Computed values

According to HSE06 + Boltzmann transport with a constant mean free path, NbS3-HP (DFT-r2SCAN optimised structure, b0 < a0 < c0) (remark: the same calculation in r2SCAN missed its lab check; without dispersion, so weakly bound layers or chains may lie too far apart; a component's sign depends on the scattering that is assumed; so anisotropic that a polycrystal's value can lie far from the mean; numerically unsure, as it hardly conducts in one direction) has an orientationally averaged weak-field ordinary Hall coefficient at 295 K of -39.2 ×10⁻¹⁰ m³/C.
At the HSE06-D3(BJ)//r2SCAN+rVV10 level, the reaction O-H* + Hf(OtBu)4 → O-Hf(OtBu)3* + tBuOH (Hf(OtBu)4 = tetrakis(tert-butoxo)hafnium) at a full inhibitor layer of butylphosphonic acid (bound by BuPO3H2 + OH* → PC4H10O3* + H2O; 3.3 per nm²), less one molecule per cell, on amorphous HfO2 surface with an OH density of 6.7 nm⁻² (simulation cell cross-section 1.19 nm²) (remark: not checked against measurements; a surface atom is drawn up, over an unknown barrier; one patch of a glass that a learned potential made) shows a reaction energy from the separated reactants to the adsorbed products of -0.79 eV.